monoclinic Ta2S3 (space group #11) | r2SCAN+rVV10 | spin polarisation of the current, negative for the minority spin 0.00 % | root-mean-square Fermi velocity 2.84 10⁵ m/s | lowest plasma frequency of any direction 1.38 eV | resistivity times mean free path 28.6 10⁻¹⁶ Ω m² | resistivity times mean free path, along the best axis 17.0 10⁻¹⁶ Ω m² | resistivity times mean free path, along the worst axis 61.8 10⁻¹⁶ Ω m²
tetragonal Pt3Si2 (space group #139) | r2SCAN | spin polarisation of the current, negative for the minority spin 0.00 % | lowest plasma frequency of any direction 4.00 eV | highest plasma frequency of any direction 7.30 eV | resistivity times mean free path 11.0 10⁻¹⁶ Ω m² | resistivity times mean free path, along the best axis 8.5 10⁻¹⁶ Ω m² | resistivity times mean free path, along the worst axis 26.2 10⁻¹⁶ Ω m²
monoclinic Pd4Ni3 (space group #12) | r2SCAN | spin polarisation of the current, negative for the minority spin 45 % | lowest plasma frequency of any direction 5.01 eV | highest plasma frequency of any direction 5.43 eV | resistivity times mean free path 9.5 10⁻¹⁶ Ω m² | resistivity times mean free path, along the best axis 8.4 10⁻¹⁶ Ω m² | resistivity times mean free path, along the worst axis 10.2 10⁻¹⁶ Ω m²
orthorhombic Sc3SiC3 (space group #63) | r2SCAN | spin polarisation of the current, negative for the minority spin 0.00 % | lowest plasma frequency of any direction 1.52 eV | highest plasma frequency of any direction 3.72 eV | resistivity times mean free path 28.1 10⁻¹⁶ Ω m² | resistivity times mean free path, along the best axis 13.2 10⁻¹⁶ Ω m² | resistivity times mean free path, along the worst axis 74.2 10⁻¹⁶ Ω m²
MnP-type PdGe | r2SCAN | spin polarisation of the current, negative for the minority spin 0.00 % | lowest plasma frequency of any direction 4.68 eV | highest plasma frequency of any direction 5.36 eV | resistivity times mean free path 15.5 10⁻¹⁶ Ω m² | resistivity times mean free path, along the best axis 13.4 10⁻¹⁶ Ω m² | resistivity times mean free path, along the worst axis 19.8 10⁻¹⁶ Ω m²
Ti3ZnB4 (space group P-6m2) | r2SCAN | spin polarisation of the current, negative for the minority spin 0.00 % | lowest plasma frequency of any direction 1.69 eV | highest plasma frequency of any direction 4.66 eV | resistivity times mean free path 16.0 10⁻¹⁶ Ω m² | resistivity times mean free path, along the best axis 11.5 10⁻¹⁶ Ω m² | resistivity times mean free path, along the worst axis 80.9 10⁻¹⁶ Ω m²
Ti2NbBi (space group P4/mmm) | r2SCAN | spin polarisation of the current, negative for the minority spin 0.00 % | lowest plasma frequency of any direction 3.44 eV | highest plasma frequency of any direction 4.60 eV | resistivity times mean free path 13.7 10⁻¹⁶ Ω m² | resistivity times mean free path, along the best axis 9.8 10⁻¹⁶ Ω m² | resistivity times mean free path, along the worst axis 17.1 10⁻¹⁶ Ω m²
tetragonal CuPt2Ti (space group #139) | r2SCAN | spin polarisation of the current, negative for the minority spin 0.00 % | lowest plasma frequency of any direction 3.98 eV | highest plasma frequency of any direction 6.21 eV | resistivity times mean free path 12.2 10⁻¹⁶ Ω m² | resistivity times mean free path, along the best axis 7.3 10⁻¹⁶ Ω m² | resistivity times mean free path, along the worst axis 18.2 10⁻¹⁶ Ω m²
orthorhombic CdAg2Li (space group #59) | r2SCAN | spin polarisation of the current, negative for the minority spin 0.00 % | lowest plasma frequency of any direction 6.47 eV | highest plasma frequency of any direction 7.98 eV | resistivity times mean free path 11.2 10⁻¹⁶ Ω m² | resistivity times mean free path, along the best axis 9.4 10⁻¹⁶ Ω m² | resistivity times mean free path, along the worst axis 13.8 10⁻¹⁶ Ω m²
cubic MoWV2 (space group #225) | r2SCAN | spin polarisation of the current, negative for the minority spin 0.00 % | lowest plasma frequency of any direction 7.74 eV | highest plasma frequency of any direction 7.74 eV | resistivity times mean free path 6.2 10⁻¹⁶ Ω m² | resistivity times mean free path, along the best axis 6.2 10⁻¹⁶ Ω m² | resistivity times mean free path, along the worst axis 6.2 10⁻¹⁶ Ω m²
orthorhombic Sn3NaSe4 (space group #65) | r2SCAN+rVV10 | spin polarisation of the current, negative for the minority spin 0.00 % | root-mean-square Fermi velocity 4.05 10⁵ m/s | lowest plasma frequency of any direction 2.60 eV | resistivity times mean free path 28.5 10⁻¹⁶ Ω m² | resistivity times mean free path, along the best axis 24.8 10⁻¹⁶ Ω m² | resistivity times mean free path, along the worst axis 33.9 10⁻¹⁶ Ω m²
rhombohedral AlB (space group #166) | r2SCAN | spin polarisation of the current, negative for the minority spin 0.00 % | lowest plasma frequency of any direction 9.59 eV | highest plasma frequency of any direction 9.90 eV | resistivity times mean free path 7.7 10⁻¹⁶ Ω m² | resistivity times mean free path, along the best axis 7.6 10⁻¹⁶ Ω m² | resistivity times mean free path, along the worst axis 8.0 10⁻¹⁶ Ω m²